First-principles data

Within LDA, AgBiF4 in I4_1/amd, #141 (remark: doubtful: it includes the strain energy of another functional's geometry) is found to have a formation energy of -2.0 eV per atom.
Sc2Ag3 in I4/mmm, #139 was studied in PET-OMat-S (machine-learned potential), where its formation energy equals -0.3 eV per atom.
Ga6P5Sb in P3m1, #156 was studied in PET-OMat-S (machine-learned potential), where its formation energy equals -0.3 eV per atom.
Within HSE06, In5AlSb5As in P3m1, #156 (remark: doubtful: it includes the strain energy of another functional's geometry) is found to have a formation energy of -0.2 eV per atom.